Simulation summary

RPBE on r²SCAN geometries gives one impact of a neutral 25 eV Ar atom on F-modified Si(100) (13.5 F nm⁻² added to the bare p(2×2) buckled-dimer reconstruction) (incident along the normal, on a line that passes 0.72 Å from F 1.0 Å above the top and 1.81 Å from Si 0.2 Å below the top, slab at 0 K) (remark: not checked against measurements; one trajectory, not a mean) a residual energy change ΔE (relaxed slab and departed species at rest minus unperturbed slab and free projectile) of 2.88 eV.